First-principles data

crystal  symmetry  case  functional  remark  surface energy [J/m²]
Ta$_8$Os$_3$Ir$_5$Be$_3$Al$_3$Sn$_5$ (0001) surface  R3m  -  r²SCAN  may be polar  1.95
La$_2$OsPtAl$_2$ (0 2 1) surface  Pmc2$_1$  -  r²SCAN  -  1.13
Fe$_6$AlGe (21$\bar{3}$0) surface  P$\bar{6}$m2  -  r²SCAN  -  1.95
MgZnS$_2$ (1 1 0) surface  Pna2$_1$  -  r²SCAN  -  0.54
BiCuSI2  P3m1  (01-14) surface  r2SCAN+rVV10  -  0.26
CuInTe$_2$ (0 1 0) surface  P2$_1$2$_1$2$_1$  -  r2SCAN+rVV10  -  0.36
K2SbOF5  C2/m  (001) surface  r2SCAN+rVV10  -  0.23
Sr$_5$O$_2$(AsO$_4$)$_2$ (0 1 0) surface  P2$_1$  -  r²SCAN  perhaps lowered by a distortion  0.60
Mg$_2$FeIr$_5$B$_2$ (1 1 0) surface  P4/mbm  -  r²SCAN  -  2.24
Mn$_2$WSi (2 1 1) surface  Fm$\bar{3}$m  no spin  r²SCAN  -  3.46
Er$_6$Pd$_2$Si (21$\bar{3}$0) surface  P$\bar{6}$2m  -  r2SCAN+rVV10  -  1.28
phase II CsNO$_3$ (0001) surface  -  -  r2SCAN+rVV10  -  0.37